Cr2 Ge1 I2 Pb1, 2D sheet, biaxial strain ε∥ = +1.5% by PBE (remark: doubtful) => density of electronic states g(E) within roughly 0.2 eV on either side of the Fermi level 0.410 states/eV per atom, spin polarization P close to the Fermi level 66.15 %
LiCH3O3 (Pna21), -1% biaxial strain in the (001) plane by MACE-MPA-0+D3(BJ) (machine-learned potential) (remark: without LO-TO splitting) => highest optical phonon frequency at Γ 3424 1/cm